Calculated properties

Calculations on gaseous GeH3(NHMe) (name: (methylamino)germane) with ωB97X-D3(BJ) yield a zero-point energy correction of 2.125 eV. Calculations on Ti on Ga's site next to a vacancy of Ga in β-Ga2O3 (space group C2/m) (charge 0, spin 1, on the Ga site with 4 O at a mean 1.84 Å and the Ga site with 4 O at a mean 1.84 Å, about C2h symmetry, nucleus: Ga with 6 O at 1.92 to 2.08 Å, 1.98 Å from the atom with the most spin, mean of 4 alike) with r2SCAN on HSE06 geometries yield a CQ(⁶⁹Ga) of 11.3 MHz and a Voronoi atomic spin population ρ of -0.007 electrons. With RPBE-D3//r2SCAN+rVV10, we obtain for SiCl4 adsorbate on a bare β-Si3N4(0001) slab (coverage 0.67 per nm², reacted: split into SiCl3 (on N and Si) and Cl (on Si), 1 Si-Cl bond opened) (remark: not checked against measurements; the surface is metastable, as it has a lower form; other products may be lower) an E_ads for reactive adsorption from the gas phase (negative if exothermic) of -2.81 eV. With harmonic transition-state theory on rev-vdW-DF2, we obtain for dissociation of adsorbed N(CH3)2 into adsorbed CH3NCH2 and an adsorbed H atom on Si-terminated PtSi(011) (axes b < a < c) (remark: this method missed its lab check on barriers) a log₁₀ of the forward rate constant kf (s⁻¹) at 200 °C of 5.2, a log₁₀ of the forward rate constant kf (s⁻¹) at 300 °C of 6.4, a log₁₀ of the forward rate constant kf (s⁻¹) at 400 °C of 7.3 and a log10 of the reverse rate constant in s⁻¹ at 300 °C, per site at unit coverages of 6.7. With HSE06 ΔSCF on r2SCAN+rVV10 geometries, we obtain for a C atom (bonded to 3 H and C; one of 3 alike) of intact adsorbed (2,4-dimethylpentadienyl)(ethylcyclopentadienyl)ruthenium on dried amorphous SiO2, with strained, exposed Si and 1.4 free OH per nm² (coverage 0.69 per nm²) (remark: its lab check passed, but had no case like this; one small patch, and a learned potential made the glass; the surface is metastable, as it has a lower form) a binding energy Eb of the carbon 1s level with respect to the vacuum level of the surface without adsorbates (calibrated to one measured line) of 291.38 eV. With DFT-r2SCAN, we obtain for an In atom (neighbours O at 2.16, 2.18, 2.25, 2.26 and 2.29 Å; nearest metal Ga at 3.03 Å; 1.85 Å from the defect) with the most spin in its sphere at an O vacancy (charge +1; the missing O was bonded to 2 In and 1 Ga; nearest metals In at 1.9 Å, In at 2.0 Å, Ga at 2.8 Å, In at 3.2 Å and In at 4.0 Å) in non-crystalline In–Ga–Zn oxide with [In]:[Ga]:[Zn] = 4:1:1 (remark: not checked against measurements; a learned potential made the glass; it may ionize in a larger cell; this method's Ga and In couplings were 30 to 70% too small in two measured radicals; the isotropic part lacks core polarization; this form is never the stable one in HSE06) an A_iso(¹¹⁵In) of 2302 MHz, a ¹¹⁵In hyperfine interaction along the principal axis of weakest coupling of 2249 MHz, a principal value of A(¹¹⁵In) with the second-largest magnitude of 2256 MHz and a principal value of A(¹¹⁵In) with the largest magnitude of 2402 MHz. Calculations on the gas-phase reaction HMe-amd → CH3NHC(CH3)N + CH3 (HMe-amd: N,N'-dimethylacetamidine) with rev-vdW-DF2//PBE0-D3(BJ) yield a ΔHr(T = 298 K) of 325.2 kJ/mol. Calculations on the gas-phase formation of SiCl(OCH3)3 and SiH2ClOCH3 from Si(OCH3)4 and SiH2Cl2 via ligand exchange with ωB97X-D3(BJ) yield a singlet TS entropy relative to isolated reactants (T = 298 K, p = 1 bar) of -207.0 J/(mol K) and a vibrational zero-point component of Δ‡H on the singlet PES referenced to the separated reactants of 7.9 kJ/mol. Calculations on the reaction Ir(acac)(CO)2(g) + 6 Al(CH3)2Cl(g) → IrAl3(s) + AlH2(acac)(g) + 2 AlCl3(g) + 6 C2H2(g) + 2 CO(g) + 11 H2(g) (acac: acetylacetonate) with RPBE//rev-vdW-DF2 (remark: this method missed its lab check, putting depositions too far uphill) yield an electronic energy change of the reaction, ΔE of 17.58 eV, a Gibbs free energy of reaction at 200 °C and 1 bar partial pressure of each gas of 7.12 eV, a Gibbs free energy of reaction at 300 °C and 1 bar partial pressure of each gas of 5.45 eV and a Gibbs free energy of reaction at 400 °C and 1 bar partial pressure of each gas of 3.76 eV. With harmonic transition-state theory on optB88-vdW//rev-vdW-DF2, we obtain for the reaction Al(EtCp)I2* → AlI2* + (EtCp)* on Al/Co-terminated CoAl(110) (remark: the same calculation in rev-vdW-DF2 missed its lab check on barriers; the program warned about an electronic state; the barrier may be far too high, as the path may not begin at the reactant's lowest pose) a log10 of the reactive uptake coefficient per gas-surface collision at T = 300 °C of 0.0. Calculations on Ta (space group Im-3m) (under a constant hydrostatic pressure of 4 GPa, in tension along [100], other stresses relaxed, stress and strain counted from the hydrostatic state) with DFT-r2SCAN yield an effective elastic modulus of the slowest sound wave at tensile strain ε = 15% of 13.8 GPa. With scalar-relativistic r2SCAN, we obtain for the Cs–Os pair (neutral atoms, isolated) (head-on impact, CM-frame energies, lowest electronic state obtained) (remark: not checked against measurements; lacks spin-orbit coupling, which matters here) an apsis of the collision at 1 eV of 2.112 Å, an apsis of the collision at 3 eV of 1.960 Å, an apsis of the collision at 10 eV of 1.762 Å, an apsis of the collision at 30 eV of 1.541 Å and an apsis of the collision at 100 eV of 1.270 Å. Calculations on interstitial oxygen in cubic copper (space group Fm-3m) (at the energy minimum of the migration path) with RPBE (remark: the same calculation in PBEsol missed its lab check) yield a relaxation volume ΔV_rel of 12.4 Å3. With optB88-vdW//rev-vdW-DF2, we obtain for the Al(C2H5)2(acac) fragment on mixed-terminated (Al/Sc) Al3Sc(111) (acac: acetylacetonate) (remark: the same calculation in rev-vdW-DF2 missed its lab check on binding energies) a harmonic Gibbs free energy of adsorption at 10 Pa and 200 °C of -0.01 eV, a harmonic Gibbs free energy of adsorption at 10 Pa and 300 °C of 0.32 eV and a harmonic Gibbs free energy of adsorption at 10 Pa and 400 °C of 0.65 eV. With rev-vdW-DF2//r2SCAN+rVV10, we obtain for the reaction Cd* + F* + CH3COOH(g) → Cd(CH3COO)* + HF(g) at a top Cd atom (originally bonded to 7 F) on (111) CdF2 (surface unit cell of 1.50 nm²) (remark: not checked against measurements) a reaction energy of the ligand's uptake of -0.23 eV. Calculations on the gas-phase dissociation PFBr2 → PFBr + Br with CCSD(T)//ωB97X-D3(BJ) (remark: not checked against measurements) yield a bond dissociation energy at 0 K of 2.71 eV. With r2SCAN ΔSCF on r2SCAN+rVV10 geometries, we obtain for a surface C atom (bonded to 3 H, and to B of the adsorbate; 2.7 Å above the adsorbate-free surface's top heavy atom) beside reacted BF3 (split into CH3BF2 (with CH3 from the slab, with no bond to the surface) and F (on Si)) on CH3/Si(111) (1 ML, atop) (areal coverage of 0.87 per square nanometer) (remark: its lab check passed, but had no case like this; other products may be lower) a binding energy Eb of the carbon 1s level with respect to the vacuum level of the surface without adsorbates (calibrated to one measured line) of 289.31 eV. With r2SCAN+rVV10//rev-vdW-DF2, we obtain for the (1 1 1) facet of cubic rhodium aluminide (space group Pm-3m) (outer planes as cut: Al/Rh/Al/Rh at depths of 0.0/0.9/1.7/2.6 Å) (remark: not checked against measurements) a surface energy γ (at mid-range chemical potentials) of 2.5 J/m^2. With RPBE on rescaled rev-vdW-DF2 geometries, we obtain for inward diffusion of O at the Al-terminated γ-TiAl(110) surface (indices of the four-atom cell, the most weakly bound atom of an adsorbed layer of 4.4 O atoms/nm² (3 per cell), with the others left on the surface, from its most stable site on the surface to that up to 2.15 Å deep) (remark: not checked against measurements; the shallow and deep sites lie at nearly one depth) a zero-point-exclusive overall barrier height of 1.56 eV. Calculations on the reaction Si-CH3 + NH3 → Si-NH2 + CH4 of one molecule with one Si-CH3 bond in organosilicate glass (SiCOH) with CH3/Si = 1/3 (Si30C10O55H30 model) (one representative site, d(Si–C) = 1.83 Å, attacked Si bound to 3 O + 1 C, leaving C to 3 H + 1 Si, ∠Si–C–X = 108°, 112°, 113°) with transition-state theory on r2SCAN+rVV10 (remark: not checked against measurements; the glass is a bond-switching model; no tunnelling or back reaction) yield a log₁₀(k0/s⁻¹) at 25 °C, with the zero-point term absorbed into the prefactor k0 of 13.9, a log10 of the rate constant in s⁻¹ from the pre-reaction complex at 400 °C of -4.7, a log₁₀ k_eff (effective rate per bond in s⁻¹, equilibrium with 1 bar gas, 400 °C) of -9.6, a log₁₀(k0/s⁻¹) at 400 °C, with the zero-point term absorbed into the prefactor k0 of 12.6, a log10 of the rate constant in s⁻¹ from the pre-reaction complex at 900 °C of 2.2 and a log₁₀ k_eff (effective rate per bond in s⁻¹, equilibrium with 1 bar gas, 900 °C) of -3.0. Calculations on the splitting of the Ge–H bond in GeH2(GeH3)–H (a cluster mimicking Ge) by molecular water under aqueous conditions (3 additional explicit water molecules, pure water, direct pathway without an adduct) with ωB97M-V/C-PCM//B3LYP-D4 (remark: this method missed its lab check; the change with temperature is unreliable; ωB97M-V's barriers for Ge and SiGe are far above those from measured etch rates) yield a base-10 logarithm of the per-bond Eyring rate (s⁻¹) in neat water at 80 °C of -18.1 and a base-10 logarithm of the per-bond Eyring rate (s⁻¹) in neat water at 160 °C of -13.9. With DFT-PBEsol, we obtain for substitutional nitrogen in diamond-cubic germanium (at the measured lattice, charge +1, Td symmetry, local vibrational mode: the only one, 3-fold degenerate) a harmonic wavenumber for a supercell of 64 lattice sites with single-k-point sampling of 380 cm^-1. Calculations on Re_Zr in freestanding 1L ZrNCl (β phase) with rev-vdW-DF2 (remark: a further charge may be stable) yield a most stable charge state for EF at midgap of 1 e. Calculations on tetragonal HfCo2Si2 (space group I4/mmm) with DFT-HSE06 (remark: not checked against measurements; this method has a lower state, which isn't used) yield a (ρ₀λ)_a, constant mean free path of 18.4 ×10⁻¹⁶ Ω m², a c-axis ρ₀λ figure of merit in the constant-mean-free-path approximation of 9.05 ×10⁻¹⁶ Ω m² and a direction-averaged ρ₀λ product (constant mean free path approximation) of 13.7 ×10⁻¹⁶ Ω m². With DFT-PBEsol, we obtain for La/Al co-doped CaTiO3 perovskite (3 La replacing Ca and 3 Al replacing Ti per 8 f.u.) (single quasirandom atomic arrangement, relaxed to σij = 0) (remark: not checked against measurements; the perovskite cell's tilts and polarity may come from its cation order) an energy of formation from the perovskites, 0.625 CaTiO3 + 0.375 LaAlO3 of 51.9 meV per formula unit. With optB86b-vdW on r2SCAN geometries, we obtain for vacancy-assisted ruthenium migration in orthorhombic molybdenum mononitride (space group Pnma) (substituting for Mo, with an Mo vacancy partner, cell setting b < c < a) (remark: not checked against measurements; the perfect host can distort, which makes this less sure; a lower path may be missing; activation energies built on it missed their lab check) an Em along [010] of 2.97 eV, an in-plane (100) migration barrier, upper bound of 3.06 eV, an upper bound on the migration barrier for three-dimensional diffusion of 3.16 eV and a maximum saddle-point energy of the dopant-moving jumps, with the lowest dopant–vacancy pair as zero of 2.62 eV. Calculations on a Hf atom (in Cl3Hf; bonded to 3 Cl, and to 3 O of the surface) of the adsorbed product of the step O-H* + HfCl4 → O-HfCl3* + HCl on O-terminated TiN(111) (1 ML of O on the sites of the next N layer, with H on one third of the O atoms) (areal coverage of 1.08 per square nanometer) with PBEsol ΔSCF on r2SCAN+rVV10 geometries (remark: not checked against measurements; an idealized termination; the product may have lower forms; less sure for a transition metal in a compound) yield a ΔBE(Hf 4f7/2) vs. Hf bonded to 4 Cl in gas-phase HfCl4, after adding the work function Φ of the adsorbate-free surface of -3.93 eV. With r2SCAN-D4//ωB97X-D3(BJ), we obtain for electron-impact ion-pair formation from gas-phase Si(NH3) giving NH3⁺ + Si⁻ (remark: not checked against measurements) a thermochemical threshold at 0 K of 9.50 eV. With DFT-r2SCAN, we obtain for an aluminum-on-zirconium antisite in hexagonal Zr4Al3 (space group P6/mmm) (2-fold Wyckoff position with 6mm site symmetry) a relaxation volume in a 112-site supercell of -6.0 Å3 and a QTAIM charge of the Al antisite atom of -0.34 e. With B2GP-PLYP-D3(BJ)//ωB97X-D3(BJ), we obtain for the gas-phase ion-pair formation e⁻ + MoCp2(OMe)2 → MoCp2(OMe)⁺ + OCH3⁻ + e⁻ (remark: not checked against measurements) a thermochemical threshold at 0 K of 6.34 eV. With ωB97M-V/SMD//B3LYP-D4 with 12 explicit outer waters and a learned potential's vibrations, we obtain for the aqueous conversion of [MoO2(H2PO4)2(H2O)2] (octahedral, singlet, ligand bound by 2 phosphoryl O, protonated at phosphoryl O ×4) to [MoO2(H2PO4)(H3PO4)(OH)(H2O)] (octahedral, singlet, ligand bound by 2 phosphoryl O, protonated at phosphoryl O ×5) (balanced by liquid water; ligand, in any protonation state: phosphate) (remark: not checked against measurements; unsure by about 10 kJ/mol) a change in standard Gibbs free energy at 25 °C of 16.0 kJ/mol. Calculations on the dissociation of gaseous CBrI⁺ into CI and Br⁺ with ωB97M-V//ωB97X-D3(BJ) (remark: not checked against measurements) yield a 0 K dissociation energy of 5.92 eV.